First-principles data

Task: estimate the PBEsol ΔSCF on r2SCAN+rVV10 geometries result for a C atom (in C11H24N3Zr; bonded to 3 H and N; one of 6 alike) of reacted ZrCp(NMe2)3 (turned into C11H24N3Zr (with H from the slab, on O)) on β-Si3N4(0001) (6.0 OH/nm², 6.0 NH/nm²) (coverage 0.67 per nm²) (remark: not checked against measurements; the surface is metastable, as it has a lower form; other products may be lower).
Answer: C 1s BE shift vs. C bonded to 3 H and N in ZrCp(NMe2)3(g) -0.19 eV

Q: What does r2SCAN ΔSCF give for an O atom (of a hydroxyl; neighbours Zn at 2.04 Å (which has 4 O), In at 2.16 Å (6 O), Zn at 2.20 Å (5 O); H at 0.974 Å; 0.97 Å from the defect) at interstitial H (charge +1; as a hydroxyl; nearest metals Zn at 2.4 Å, Zn at 2.5 Å, Zn at 2.5 Å, In at 2.6 Å and Zn at 2.6 Å) in amorphous In-Zn oxide (In:Zn = 1:2) (remark: a learned potential made the glass; without the cell's charged background, about 0.2 eV higher per unit of positive charge)?
A: The O 1s XPS binding energy shift vs. the mean over O atoms in the defect-free film is 2.05 eV.

Task: estimate the harmonic transition-state theory on rev-vdW-DF2 result for the reaction RhCl(CO)2* → RhCl(CO)* + CO* on Si-terminated MnP-type RhSi(011) (axes b < a < c) precovered with 12.6 H per nm² (1.58 nm² cell) (remark: this method missed its lab check on clean surfaces' barriers; the layer rearranges into a higher form than its reference, and a lower one may exist; it may split as it lands; the barrier may be too high, as the path starts above the reactants' lowest state; the saddle has no imaginary mode on a rigid slab; may be too fast, as any rise to the separated fragments isn't counted).
Answer: log10(k1/s⁻¹), forward step, T = 200 °C -1.7, log10(k1/s⁻¹), forward step, T = 300 °C 0.7 and log10(k1/s⁻¹), forward step, T = 400 °C 2.5

Task: estimate the rev-vdW-DF2 result for a 3-atom Ir cluster on bare monoclinic ZrO2(-111) (unreacted with the surface) (remark: the same calculation in r2SCAN+rVV10 missed its lab check; rests on an intact structure that is metastable against reacting with the surface).
Answer: heaped or upright form energy, taken relative to the flat-lying form -0.78 eV

Q: What does r2SCAN on HSE06 geometries give for the Co(Hf) defect in zircon-type hafnium silicate (charge -2, spin 3/2, about Cs symmetry, nucleus: O with 1 Si at 1.61 Å, 1 Co at 2.15 Å and 1 Hf at 2.16 Å, 2.15 Å from the atom with the most spin, mean of 2 alike)?
A: The Voronoi spin population of the atom is 0.031 electrons.

Q: What does ωB97M-V//ωB97X-D3(BJ) give for the exit-channel complex of the gas-phase Ta(CH3O)5 + OH → Ta(CH3O)4(HCHO) + H2O abstraction (doublet) (remark: not checked against measurements)?
A: The 298 K enthalpy referenced to the isolated reactants is -152.2 kJ mol⁻¹.

Q: What does HSE06 on r2SCAN geometries give for an In atom (bonded to 5 O; 3.98 Å from the defect) at an O vacancy holding two H (charge 0; as two H on metals; the missing O was bonded to 1 In, 1 Ga and 1 Zn; nearest metals Ga at 1.7 Å, Zn at 2.1 Å, In at 2.2 Å, Zn at 3.4 Å and Ga at 3.5 Å) in amorphous oxide with a metal composition of In:Ga:Zn = 2:1:2 (remark: such values missed their lab check, which had only other elements; a learned potential made the glass)?
A: The ¹¹⁵In NMR quadrupolar coupling parameter C_Q is 225 MHz.

Task: estimate the transition-state theory on HSE06-D3(BJ)//r2SCAN+rVV10 with a ωB97M-V cluster correction result for the reaction F* + H* → HF(g) (recombinative desorption) at two top atoms that face each other across a trough (Ge-F and Sn-H) on otherwise hydrogen-terminated Ge(110) surface (1.36 nm² cell) (remark: r2SCAN+rVV10 missed its lab check on barriers; the products lie above the transition state).
Answer: log10 of k in 1/s for the activated step at a temperature of 300 °C 0.8, log10 of k in 1/s for the activated step at a temperature of 400 °C 2.6 and log10 of k in 1/s for the activated step at a temperature of 500 °C 3.9

Task: estimate the r2SCAN + T-matrix and Boltzmann transport result for Zn on C's site in C [Fd-3m] (neutral, 2 unpaired electrons, 1e20 defects/cm³) (remark: this method missed its lab check; leaves out scattering by the defect's spin or reorientation; rough, as its spin state depends on the k-points).
Answer: mode-averaged phonon-defect scattering rate at 4 THz with only the interatomic force constants (IFCs) perturbed 42 ns⁻¹, mode-averaged phonon-defect scattering rate at 6 THz with only the interatomic force constants (IFCs) perturbed 1000 ns⁻¹, mode-averaged phonon-defect scattering rate at 8 THz with only the interatomic force constants (IFCs) perturbed 390 ns⁻¹, mode-averaged phonon-defect scattering rate at 12 THz with only the interatomic force constants (IFCs) perturbed 150 ns⁻¹, mode-averaged phonon-defect scattering rate at 16 THz with only the interatomic force constants (IFCs) perturbed 220 ns⁻¹ and mode-averaged phonon-defect scattering rate at 24 THz with only the interatomic force constants (IFCs) perturbed 120 ns⁻¹

Task: estimate the HISS result for interstitial Ta in zinc-blende GaAs [F-43m] (net spin 2 μB at charge +1 and 1 μB at charge 0).
Answer: ΔQ (+1/0) 3.62 amu^½ Å and largest atom displacement on changing charge state, +1/0 0.15 Å

Task: estimate the rev-vdW-DF2 result for an ordered monolayer of the thiol C6H5F9S (R-SH → RS* + ½ H2, R = 1H,1H,2H,2H-perfluorohexyl) on adsorbate-free Au(111) surface (2.29 molecules per nm², 1 per cell) (remark: this kind of calculation missed its lab check; without the metal adatoms that real thiolates bind; such tilts were far too large; without the herringbone reconstruction).
Answer: chain tilt angle from the surface normal 64 deg

Q: What does r2SCAN+rVV10 on rev-vdW-DF2 geometries give for an ordered monolayer of the carboxylic acid C12H22O2 (R-COOH → RCOO* + ½ H2, R = undec-10-enyl) on adsorbate-free Pt(111) surface (remark: not checked against measurements; a small difference, which magnifies errors)?
A: The grafting energy per additional molecule between grafting densities of 3.75 and 4.28 nm⁻² (negative = favourable) is -1.9 eV and the grafting energy per additional molecule between grafting densities of 4.28 and 5.00 nm⁻² (negative = favourable) is -1.0 eV.

Task: estimate the r2SCAN-D4//ωB97X-D3(BJ) result for the gas-phase DEA channel Fe(CO)(NO)2 + e⁻ → Fe(NO)2⁻ + CO (remark: not checked against measurements).
Answer: thermodynamic threshold (T = 0 K) 0.04 eV

Q: What does DD-PBE0 on HSE06 geometries give for a Ta(Hf)-Y(Hf) pair in monoclinic hafnium oxide [P21/c] (charge -1, spin 1/2, about C1 symmetry, nucleus: Y with 7 O at 2.17 to 2.36 Å, part of the defect, 3.31 Å from the atom with the most spin)?
A: The Voronoi spin population of the atom is 0.001 electrons.

Task: estimate the HSE06-D3(BJ)//r2SCAN+rVV10 result for the ligand transfer O* + COF2 → O-COF* + F*, which hands F to a top Mg atom (originally bonded to 5 O) on MgO(100) at zero adsorbate coverage (1.41 nm² cell) (remark: not checked against measurements; a lower path may exist; the saddle may be that of another motion).
Answer: activation barrier relative to the adsorbed state 0.70 eV, ETS relative to the separated reactants -0.74 eV and Ea,rev 0.01 eV

Task: estimate the TASK on r2SCAN+rVV10 geometries result for a shorted MIM capacitor with a wurtzite Al0.75Y0.25N(0001) dielectric and Mo(110) electrodes (8 cation planes thick, ordered alloy with zigzag chains of the rarer cation, bcc Mo strained to fit the film, single domain) (remark: not checked against measurements; the electrode is strained by up to 5.1%; an interface reacted).
Answer: electric field across the film thickness (negative when opposing the polarisation) 4.3 MV/cm

Task: estimate the DD-RSH-CAM result for the Ta(i) defect in tetragonal ordered Mg0.5Zn0.5Se [P-4m2] (an ordered alloy) (remark: a lower state may be missing; spin-orbit coupling matters here, and is left out; less sure for a partly filled d or f shell; this method missed its lab check).
Answer: E(2+/3+) - E_VBM 0.90 eV, E_CBM - E(2+/3+) 2.85 eV, E(1+/2+) - E_VBM 2.78 eV, E_CBM - E(1+/2+) 0.97 eV, E(0/1+) - E_VBM 3.49 eV and donor ionization energy (0/1+) 0.26 eV

Q: What does TASK give for S-decorated O vacancy near the interface of amorphous HfO2 on amorphous In2O3 (0.0 Å into the amorphous HfO2 from interface 1) (remark: one site in one model; shallow levels aren't counted; the defect moves or rebonds away from this site; includes a wider rearrangement of the stack; a more oxidized form may be more stable; its depth differs with its charge)?
A: The stable charge state at the a-In2O3 VBM is 6 e and the q at EF = E_CBM of amorphous In2O3 is 0.00 e.

Q: What does LC-ωPBE-D3(BJ)/SMD//B3LYP-D4 give for the aqueous cleavage of the Si-O bond of Si(OH)3-OSi(OH)3 (a cluster model of SiO2) by H3PO4 (6 further explicit waters, etchant at 1 mol/L, an alternative to the lowest path found, associative path) (remark: this method missed its lab check)?
A: The overall free-energy barrier ΔG‡ (25 °C, largest climb from the reactants or any earlier minimum) is 72.8 kJ mol⁻¹.

Task: estimate the rev-vdW-DF2 result for solid Mo(C5H8N2)(CO)5 (C5H8N2 has SMILES Cn1[c-][n+](C)cc1) (molecular crystal, space group Cc, 4 formula units per primitive cell, hypothetical packing copied from the Cr analogue) (remark: this method missed its lab check on differences between like compounds; melting and decomposition are ignored; this method overstates metal-organics' vapor pressures, on average over tenfold; this functional's sublimation energies depend on the pseudopotentials).
Answer: log10 vapour pressure (Pa) at 25 °C -0.7, log10 vapour pressure (Pa) at 75 °C 1.9, log10 vapour pressure (Pa) at 125 °C 3.9 and subl. temp. (VP = 1 mmHg) 353 K

Task: estimate the harmonic transition-state theory on r2SCAN+rVV10//rev-vdW-DF2 result for the dissociation of Mo(NH)I* into MoI* and NH* on Mo/N-terminated β-Mo2N(001) (remark: the same calculation in rev-vdW-DF2 missed its lab check on barriers; a lower path, on which other bonds change too, may exist).
Answer: log10 kb (s⁻¹ per site, unit coverages) at 300 °C 6.4

Task: estimate the RPBE//rev-vdW-DF2 result for (CH3)2NNH2* → N(CH3)2* + NH2* over Ru(0001) precovered with 1,3-cyclohexadiene at 1.9 nm⁻² (1.59 nm² cell, chd: 1,3-cyclohexadiene) (remark: any barrier to entering the layer is left out).
Answer: Ea,app (from the gas-phase reactant) 0.50 eV

Q: What does r2SCAN+rVV10 give for a bilayer of PtSSe (Se-Pt-S from the bottom) on PtSe2 sliding from AbC AbC to AbC BcA stacking (sites lettered from the bottom, anions in capitals, strained to a common lattice) (remark: not checked against measurements)?
A: The AbC AbC stacking interlayer binding energy is 19.04 meV/Å^2, the sliding energy barrier from AbC AbC stacking is 22.92 meV per unit cell, the Eb per area for sliding from AbC AbC stacking order is 1.991 meV/Å^2, the sliding activation energy out of AbC BcA stacking is 15.02 meV per unit cell and the peak interlayer shear stress out of AbC AbC stacking is 501 MPa.

Task: estimate the HSE06 on r2SCAN geometries result for an H atom (of a hydroxyl; nearest O at 0.985 and 1.80 Å; its O has Ga at 1.93 Å (which has 4 O), Zn at 1.98 Å (4 O), In at 2.43 Å (6 O)) at an O vacancy holding two H (charge +2; as one H on metal and a hydroxyl; the missing O was bonded to 2 Ga and 1 Zn; nearest metals Ga at 1.6 Å, Zn at 2.7 Å, Ga at 2.8 Å, Ga at 2.8 Å and Ga at 3.1 Å) in amorphous oxide with a metal composition of In:Ga:Zn = 1:2:1 (remark: such values missed their lab check, which had only other elements; a learned potential made the glass).
Answer: C_Q (e²qQ/h) of ²H 0.235 MHz and asymmetry parameter η of the electric field gradient tensor 0.04